RuOsTe2Se2 (C2); B3PW91 (remark: doubtful: it includes the strain energy of another functional's geometry); OsTeSe–RuTeSe mixing energy (P2/m endmembers as reference) -0.126 meV atom⁻¹